Simulation summary

transition-state theory with Eckart tunneling on ωB97M-V//ωB97X-D3(BJ) run on GeH4 + CH3CH2OH → GeH3OCH2CH3 + H2 (gas-phase protonolysis) (remark: this method missed its lab check on rates) finished: high-pressure-limit log₁₀(reaction efficiency per collision) at 100 °C = -27.9, high-pressure-limit log₁₀(reaction efficiency per collision) at 200 °C = -22.9, high-pressure-limit log₁₀(reaction efficiency per collision) at 300 °C = -19.6, high-pressure-limit log₁₀(reaction efficiency per collision) at 400 °C = -17.2